Q: What does transition-state theory on optB88-vdW//r²SCAN+rVV10 give for the reaction MoCl5 → MoCl4* + Cl* at a full inhibitor layer of trimethoxy(propyl)silane (bound by Si(nPr)(OMe)3 + H* → SiC5H13O2* + CH4O; 2.5 per nm²) on amorphous HfO2 with 6.7 OH/nm² (1.19 nm² periodic slab, gas held at 10 Pa) (remark: not checked against measurements; from a constrained structure, not a true saddle; one patch of a glass that a learned potential made; with estimated vibrations)?
A: The Arrhenius Ea of the reaction from the adsorbed state at 400 °C is 1.68 eV, the log k (base 10, k in s⁻¹) for the surface reaction from the adsorbed state at 400 °C is -1.8 and the log10 of the reactive sticking coefficient at 400 °C is -13.3.

Q: What does transition-state theory on HSE06-D3(BJ)//r²SCAN+rVV10 give for the reaction [C6H5O]* + Ru(EtCp)2 → EtCp* + [C6H5O]Ru(EtCp) (Ru(EtCp)2 = bis(ethylcyclopentadienyl)ruthenium) at a full inhibitor layer of phenol (bound by phenol + OH* → C6H5O* + H2O; 4.1 per nm²), less one molecule per cell, on amorphous SiO2 with 4.1 OH/nm² (1.45 nm² periodic slab, gas held at 10 Pa) (remark: not checked against measurements; from a constrained structure, not a true saddle; one patch of a glass that a learned potential made; the slab has a lower form; with estimated vibrations)?
A: The Arrhenius Ea of the reaction from the adsorbed state at 250 °C is 5.01 eV, the log k (base 10, k in s⁻¹) for the surface reaction from the adsorbed state at 250 °C is -37.2 and the log10 of the reactive sticking coefficient at 250 °C is -47.5.